Computed values

- amorphous Si3N4 with 4.3 NH2 and 4.3 NH per nm², carrying the product of Ru(chd)(CO)3 → Ru(chd)(CO)2* + CO, reaction Ru(chd)(CO)2* + H2 → RuH(CO)2(chd·H)* (and then RuC8H10O2 leaves to the gas), 1.16 nm² cell: rev-vdW-DF2//r²SCAN+rVV10 (remark: not checked against measurements; its edge-sharing tetrahedra may be unusually reactive; one patch of a glass that a learned potential made; the slab has a lower form) barrier height measured from the adsorbed state 0.86 eV, TS energy relative to separated reactants 0.68 eV, reaction energy from the separated reactants to the adsorbed products 0.03 eV, reaction energy between isolated reactants and isolated products 0.67 eV, energy of desorption of the volatile product 0.64 eV
- amorphous mixed oxide of indium, gallium and zinc in the atomic proportions 1:1:4, O atom (bonded to 1 Ga and 2 Zn; 2.92 Å from the defect) at interstitial H (charge -1; as H on metal; nearest metals Zn at 1.7 Å, In at 1.8 Å, Zn at 2.6 Å, Ga at 3.2 Å and Zn at 3.2 Å): HSE06 on r²SCAN geometries (remark: such values missed their lab check; a learned potential made the glass; usually not the lowest form at this charge) ¹⁷O quadrupolar coupling constant C_Q 5.36 MHz
- AuMg₃ [P6₃/mmc], r2SCAN structure: LAK average carrier speed at the Fermi level 10.3 ×10⁵ m/s
- the reaction AlHI* → AlH* + I* on Al/Ni-terminated NiAl(110): RPBE//rev-vdW-DF2 E_a from the adsorbed reactant 0.39 eV
- additional lead atom in the amorphous Si₃N₄ matrix, charge 0, mean over cells' lowest sites: PBEsol on r²SCAN geometries (remark: not checked against measurements; a learned potential made the glass; the guest binds to a flaw of the glass in some cells) dissolution energy relative to bulk Pb 1.41 eV, solution energy relative to a free Pb atom -1.94 eV
- gaseous InMe2(NC4H8), name: dimethyl(pyrrolidino)indium: ωB97M-V//ωB97X-D3(BJ) N 2p contribution to the orbital from which the electron is removed in vertical ionisation 72 %, H 1s contribution to the orbital from which the electron is removed in vertical ionisation 13 %, C 2p contribution to the orbital from which the electron is removed in vertical ionisation 6 %, In 5p contribution to the orbital from which the electron is removed in vertical ionisation 6 %, root-mean-square radius of the orbital emptied on vertical ionisation 1.5 angstrom
- wurtzite ZnO [P63mc], vacancy of O next to a vacancy of O, net spin 0 μB at charge +2 and 1 μB at charge +1: HISS (remark: one charge is never the lowest (negative U)) mass-weighted lattice relaxation ΔQ between the +2 and +1 charge states 5.87 amu^½ Å, maximum displacement of any atom between the q = +2 and q = +1 geometries 0.41 angstrom
- N-doped amorphous In-Zn-O (one N_O, In:Zn = 1:2), at an O site originally bonded to Zn at 1.96 Å, Zn at 2.03 Å, In at 2.06 Å, In at 2.46 Å: DD-PBE0 (remark: a learned potential made the glass; not checked against measurements, and a related check on crystals missed; a single hole may be bound too weakly; one site in one model) (1+/0) thermodynamic transition level below the conduction band edge 0.76 eV, (0/1-) thermodynamic transition level below the conduction band edge 0.96 eV, (1+/0) thermodynamic transition level above the valence band edge 1.86 eV, (0/1-) thermodynamic transition level above the valence band edge 1.66 eV
- amorphous SiO₂ surface at a coverage of 4.1 Si-CH₃ groups per nm², surface Si atom (bonded to 4 O, and to C of the adsorbate; 3.3 Å below the adsorbate-free surface's top heavy atom) beside intact adsorbed 1,3-dimethylimidazol-2-ylidene, coverage 0.69 per nm²: r²SCAN on r²SCAN+rVV10 geometries (remark: one small patch, and a learned potential made the glass) initial-state Bader charge of Si (no core hole) 3.20 e, Bader charge on core-ionised Si, counting the hole's positive charge 3.22 e
- the gas-phase dissociative ionization e⁻ + RhCp(CO)(N2) → Rh(CO)(N2) + Cp⁺ + 2 e⁻: PBE0-D3(BJ)//ωB97X-D3(BJ) (remark: not checked against measurements) 0 K thermochemical threshold energy 11.44 eV
- electron-impact cracking of ReOCl₂ gas to ReCl₂⁺ + O + 2e⁻: ωB97M-V//ωB97X-D3(BJ) (remark: not checked against measurements) 0 K thermochemical threshold energy 15.33 eV
- amorphous InGaZnO4 of low density (5.24 g/cm³), Zn atom (bonded to 4 O; 2.11 Å from the defect) at an O vacancy holding one H (charge +1; as H on metal; the missing O was bonded to 1 Ga and 2 Zn; nearest metals Ga at 1.9 Å, Zn at 2.1 Å, Zn at 2.2 Å, Zn at 3.0 Å and Ga at 3.0 Å): LAK on r²SCAN geometries (remark: such values missed their lab check; a learned potential made the glass; includes a lasting rearrangement of the glass) C_Q(⁶⁷Zn) -20.9 MHz